{"compound": "monoclinic zirconium oxide", "system": "complex formed by a substitutional fluorine impurity at the oxygen site and an oxygen monovacancy, O site (4 × Zr, 2.15–2.27 Å) + O site (3 × Zr, 2.05–2.16 Å), q = -1", "method": "r²SCAN", "remark": "such values missed their lab check, which had only other elements", "ΔEB(Zr 3d) w.r.t. perfect bulk (initial-state approx., 1 atom, 1.3 Å from defect center) [eV]": -1.33, "ΔEB(Zr 3d) w.r.t. perfect bulk (initial-state approx., 1 atom, 2.4 Å from defect center) [eV]": -0.89, "ΔEB(Zr 3d) w.r.t. perfect bulk (initial-state approx., 1 atom, 2.6 Å from defect center) [eV]": -1.00, "ΔEB(Zr 3d) w.r.t. perfect bulk (initial-state approx., 1 atom, 3.0 Å from defect center) [eV]": 0.07, "ΔEB(Zr 3d) w.r.t. perfect bulk (initial-state approx., 1 atom, 3.5 Å from defect center) [eV]": 0.04, "ΔEB(Zr 3d) w.r.t. perfect bulk (initial-state approx., 1 atom, 3.7 Å from defect center) [eV]": -0.65}
{"compound": "monoclinic ordered Hf₀.₅Zr₀.₅O₂", "space_group": "#7", "system": "complex formed by hydrogen at an interstitial site and a native oxygen interstitial, polar orthorhombic phase, alternating Hf/Zr (001) layers, charge state +1, O site coordinated by 2 Zr (2.04–2.16 Å) and 1 Hf (2.13 Å)", "method": "r²SCAN", "remark": "such values missed their lab check, which had only other elements", "ΔEB(Zr 3d) w.r.t. perfect bulk (initial-state approx., 1 atom, 1.7 Å from defect center) [eV]": 0.15, "ΔEB(Hf 4f) w.r.t. perfect bulk (initial-state approx., 1 atom, 2.2 Å from defect center) [eV]": 0.35, "ΔEB(Hf 4f) w.r.t. perfect bulk (initial-state approx., 1 atom, 2.8 Å from defect center) [eV]": 0.28, "ΔEB(Zr 3d) w.r.t. perfect bulk (initial-state approx., 1 atom, 3.1 Å from defect center) [eV]": 0.17, "ΔEB(Zr 3d) w.r.t. perfect bulk (initial-state approx., 1 atom, 4.0 Å from defect center) [eV]": 0.14}
{"compound": "zircon (ZrSiO₄)", "system": "oxygen monovacancy, defect charge of 0", "method": "r²SCAN", "remark": "such values missed their lab check, which had only other elements", "ΔEB(Zr 3d) w.r.t. perfect bulk (initial-state approx., 1 atom, 2.1 Å from defect center) [eV]": 0.12, "ΔEB(Zr 3d) w.r.t. perfect bulk (initial-state approx., 1 atom, 2.3 Å from defect center) [eV]": -0.18}